Computed values

RuRhNi [I4mm, no. 107] | LDA | computed Eg: 0.0 eV
wurtzite aluminum nitride [P63mc, no. 186], ε_biax = +2% in the (0001) plane | GGA-PBE | strain energy Es: 11.21 meV/atom | mean in-plane stress (negative in compression): 8.218 GPa
SnCSi2O8 [C2], at 2 GPa | LDA | orientationally averaged effective hole mass (harmonic average): 2.899 m_0
rhombohedral aluminium carbide, ε_biax = +1.5% in the (0001) plane | GGA-PBEsol | computed lowest direct bandgap: 1.889 eV